| Formula | Space group | Theory | Result |
|---|---|---|---|
| wurtzite MgSe | P63mc | r²SCAN+rVV10 | hydrogenic donor binding energy 73.6 meV; donor Bohr radius 14.7 Å; static permittivity εs in the screened Coulomb potential of a point charge 6.7 |
| ScGe2 | Cmcm | r²SCAN+rVV10 | E_f -0.6 eV per atom |